Calculated properties

* Rb₂MnSnS₄ [I4̄2m]: DFT (LDA) total magnetic moment per atom 0.00 μ_B/atom
* CuAuZnGeS4 [I-4]: OFR2 E_f -0.39 eV/atom